Simulation summary

With TASK, we obtain for V_N near the Si3N4/Si(111) interface (2.4 Å into the amorphous Si3N4 from interface 1, at a site bonded to 3 Si) (remark: one site in one model; the defect moves or rebonds away from this site; the same calculation in HSE06 missed its lab check) a +1/-1 CTL with respect to the VBM of Si of 0.85 eV.
With HSE06 on r2SCAN geometries, we obtain for an O atom (bonded to 3 In; 2.67 Å from the defect) at an O vacancy (charge 0; the missing O was bonded to 4 In; nearest metals In at 1.7 Å, In at 2.2 Å, In at 2.3 Å, In at 2.6 Å and In at 3.8 Å) in amorphous In2O3 (remark: such values missed their lab check; a learned potential made the glass; it may ionize in a larger cell; includes a lasting rearrangement of the glass) a C_Q (e²qQ/h) of ¹⁷O of -3.05 MHz.
With DFT-HSE06, we obtain for Ni migration by the interstitial mechanism in cubic Y2O3 in Ia-3 (path: the lowest for long-range travel, charge +2) (remark: the supercell may bias an open shell's anisotropy; not checked against measurements) a strain derivative of the migration barrier for biaxial strain in the (001) plane (tensile positive), minimum over orientations of -56 meV/%, a biaxial strain sensitivity of the activation energy for migration, (001) plane, tension positive, signed maximum over orientations of -11 meV/%, a (∂E_m/∂ε)_min over orientations, uniaxial stress along [110], tension positive of -64 meV/% and a maximum strain derivative of the migration barrier over orientations, uniaxial stress along [110] (tensile strain positive) of 51 meV/%.
Calculations on sodium diffusion via vacancies in orthorhombic Mo2C in Pbcn, #60 (on Mo's site, paired with a vacancy of Mo, axes a < c < b, rich limits set by the pure elements or spontaneous vacancies, ignoring other compounds) with DFT-r2SCAN (remark: this method missed its lab check; diffusion in real samples may be far faster) yield a diffusion activation energy at the equilibrium vacancy concentration under Mo-rich conditions of 5.16 eV and a diffusion activation energy at the equilibrium vacancy concentration under C-rich conditions of 4.91 eV.
With HSE06 on r2SCAN+rVV10 geometries, we obtain for polar orthorhombic (Pca21) HfO2 with La on 3.12% of the cation sites and H on 1.56% of the anion sites (stress-free, one quasi-random Hf31LaO63H cell, uniform polarization reversal with the polar and spacer layers swapping roles) (remark: another path to the same state is lower) a calculated energy gap (at the transition state) of 6.25 eV.
With rev-vdW-DF2, we obtain for Co(CO)3(NO)(ads) on (Al,Co)-terminated CoAl(110) with CH3CH(CH2)CH3(ads) already present at 2.2 nm⁻² (0.91 nm² cell) (remark: an adsorbed state may be short-lived; it may split as it lands) a shortest N–Al bond length between adsorbate and surface of 2.40 Å, a longest Co-C bond length in the adsorbate of 1.90 Å, a longest C-O bond length in the adsorbate of 1.25 Å, a cobalt–nitrogen bond length in the adsorbate of 1.86 Å and a nitrogen–oxygen bond length in the adsorbate of 1.29 Å.
Calculations on magnesium at an interstitial site in diamond cubic Si (charge +1, spin 1/2, about Td symmetry, nucleus: Si with 4 Si at 2.36 Å, 4.73 Å from the atom with the most spin, mean of 4 alike) with DFT-HSE06 (remark: probably depends on the cell's size; sensitive to the k-mesh; the isotropic part lacks core polarization) yield an eigenvalue of A(²⁹Si) closest to zero of -24.7 MHz, an intermediate-magnitude principal value of the ²⁹Si hyperfine tensor of -24.7 MHz and a largest-magnitude principal component of A(²⁹Si) of -25.8 MHz.
Calculations on Si on S's site in 1T-HfS2 in P-3m1 with DD-RSH-CAM (remark: this charge state isn't settled) yield a d_min(Si–S), q = +4 of 2.14 Å, a distance of the Si atom from the lattice site, charge +4 of 1.98 Å, a d_min(Si–S), q = +3 of 2.18 Å, a distance of the Si atom from the lattice site, charge +3 of 1.95 Å, a d_min(Si–S), q = +2 of 2.23 Å and a distance of the Si atom from the lattice site, charge +2 of 1.63 Å.
With ωB97X-D3(BJ), we obtain for the gas-phase ligand exchange SiH2ClCH2CH3 + Zn(C2H5)2 → SiH2(CH2CH3)2 + Zn(C2H5)Cl a d(Si-Cl) for the reacting bond of reactant 1 of 2.06 Å, a Mayer bond order in reactant 1 of the Si–Cl bond involved in the reaction of 1.11, a Si Hirshfeld charge (first reactant) of 0.34 e, a Zn–C bond length (reacting bond, second reactant) of 1.96 Å, a Mayer bond index for the Zn-C bond that reacts in the second reactant of 0.97 and a q_Hirshfeld(Zn) in reactant 2 of 0.48 e.
Calculations on orthorhombic Pca2_1 HfO2:Sr (3.12% of cation sites) with compensating vacancies on 1.56% and additional uncompensated vacancies on 1.56% of the O sites (stress-free, one quasi-random Hf31SrO62 cell) with r2SCAN+rVV10 yield a unit-cell volume per cation site of 33.25 Å^3 and a mean polar off-site displacement of the anion sublattice from fluorite of 0.284 Å.
With transition-state theory on r2SCAN+rVV10, we obtain for the reaction OH* + N2H4 → NHNH2* + H2O (surface group's replacement) on La2O3 (0001) (hexagonal, hydroxylated, 10.0 OH/nm²) (1.20 nm² cell) (remark: not checked against measurements; the barrier may be largely the molecule's release from another site; the products lie above the transition state; the saddle may be that of another motion) a log10 of the reaction rate per free site in s⁻¹ from the gas at 1 Torr and 100 °C of -2.8, a log10 of the reaction rate per free site in s⁻¹ from the gas at 1 Torr and 200 °C of -2.0, a log10 of the reaction rate per free site in s⁻¹ from the gas at 1 Torr and 300 °C of -1.5, a log10 of the reaction rate per free site in s⁻¹ from the gas at 1 Torr and 400 °C of -1.1, a common logarithm of the rate constant in s⁻¹ for the adsorbed reactant to cross the barrier at 100 °C of -2.1 and a common logarithm of the rate constant in s⁻¹ for the adsorbed reactant to cross the barrier at 200 °C of 0.9.
With r2SCAN+rVV10//rev-vdW-DF2, we obtain for the reaction Hf(NH2)CpCl* → HfCp(NH)Cl* + H* on Hf/N-terminated HfN(100) (remark: the same calculation in rev-vdW-DF2 missed its lab check; the barrier may be too low, as DFT didn't follow the whole path) an E_a from the adsorbed reactant of 0.97 eV.
With B3LYP-D4/C-PCM, we obtain for the third saddle point on the path by which the HF2⁻ anion cleaves the Si–N bond of the silicon nitride model compound Si(NHSiH3)F2-NHSiH3 in water (3 further explicit waters, etchant at 1 mol/L, associative path; at this point: Si-O forms) a silicon–nitrogen separation along the bond to the leaving group of 1.895 Å, an absolute value of the imaginary frequency of 83 cm-1, an incipient Si–O bond length of 2.758 Å and an angle between the forming bond and the leaving-group bond of 71 °.
With DD-PBE0 on HSE06 geometries, we obtain for Hf on Al's site next to a vacancy of Al in alpha-Al2O3 in R-3c (charge +2, spin 2, about C1 symmetry, nucleus: Al with 6 O at 1.82 to 1.95 Å, 1.95 Å from the atom with the most spin, mean of 2 alike) (remark: the ground state is unsure) an aluminum-27 nuclear quadrupole coupling eQV_zz/h of -3.16 MHz and a spin-up minus spin-down electron count in the atom's Voronoi cell of -0.010 electrons.
With optB88-vdW on rev-vdW-DF2 geometries, we obtain for an ordered monolayer of the phosphonic acid C6H7O3P (R-PO(OH)2 → RPO3H* + H*, R = phenyl, H* on a surface anion) on clean wurtzite ZnO(10-10) (2.98 molecules per nm², 1 per cell) (remark: this kind of calculation missed its lab check; such changes were mostly too negative) a vacuum level shift ΔE_vac on coating, excluding band bending of -0.72 eV.
Calculations on migration of the S_{O}–V_{O} pair in anatase (TiO2) (path: the lowest for long-range travel, charge +2) with DFT-r2SCAN (remark: not checked against measurements) yield an E_mig of 2.00 eV.